First-principles data

Within DFT-r2SCAN, indium mononitride (P63mc) (wurtzite structure, in shear on (0001) along [1-100], other stresses relaxed) is found to have a stored elastic energy under 21% shear deformation of 100.1 meV atom⁻¹, a stored elastic energy under 24.5% shear deformation of 132.2 meV atom⁻¹, a stored elastic energy under 28% shear deformation of 166.7 meV atom⁻¹, a stored elastic energy under 31.5% shear deformation of 202.8 meV atom⁻¹, a stored elastic energy under 33.5% shear deformation of 223.5 meV atom⁻¹ and a stored elastic energy under 35% shear deformation of 239.1 meV atom⁻¹.
Within DFT-r2SCAN, an ordered alloy formed by replacing 1 out of every 16 W atoms with Mn in wolfram (Im-3m) (neutral W15Mn cell of symmetry Pm-3m, in tension along [100], other stresses relaxed) is found to have an elastic strain energy per atom under a tensile strain of 1% of 1.9 meV atom⁻¹, an elastic strain energy per atom under a tensile strain of 2.5% of 11.6 meV atom⁻¹, an elastic strain energy per atom under a tensile strain of 5% of 43.3 meV atom⁻¹, an elastic strain energy per atom under a tensile strain of 7.5% of 90.1 meV atom⁻¹, an elastic strain energy per atom under a tensile strain of 10% of 147.3 meV atom⁻¹ and an elastic strain energy per atom under a tensile strain of 12.5% of 210.3 meV atom⁻¹.
IrAl3 (P63/mmc) (Na3As-type structure, in shear on (11-20) along [1-100], other stresses relaxed) was studied in DFT-r2SCAN, where its stored elastic energy under 1.4% shear deformation equals 0.4 meV atom⁻¹, its stored elastic energy under 3.5% shear deformation equals 2.4 meV atom⁻¹, its stored elastic energy under 7% shear deformation equals 10.9 meV atom⁻¹, its stored elastic energy under 10.5% shear deformation equals 24.9 meV atom⁻¹, its stored elastic energy under 14% shear deformation equals 44.1 meV atom⁻¹ and its stored elastic energy under 17.5% shear deformation equals 69.1 meV atom⁻¹.
An ordered alloy formed by replacing 1 out of every 8 In atoms with Cd in indium monophosphide (F-43m) (neutral In7CdP8 cell of symmetry F-43m, in tension along [111], other stresses relaxed) was studied in DFT-r2SCAN, where its elastic strain energy per atom under a tensile strain of 1% equals 0.7 meV atom⁻¹, its elastic strain energy per atom under a tensile strain of 2.5% equals 4.4 meV atom⁻¹, its elastic strain energy per atom under a tensile strain of 5% equals 17.6 meV atom⁻¹, its elastic strain energy per atom under a tensile strain of 7.5% equals 39.7 meV atom⁻¹, its elastic strain energy per atom under a tensile strain of 10% equals 70.4 meV atom⁻¹ and its elastic strain energy per atom under a tensile strain of 12.5% equals 108.5 meV atom⁻¹.